Q: What does r2SCAN meta-GGA give for D022 HfGa3 (I4/mmm)?
A: The maximum ρλ over the transport axes is 16.2 ×10⁻¹⁶ Ω m².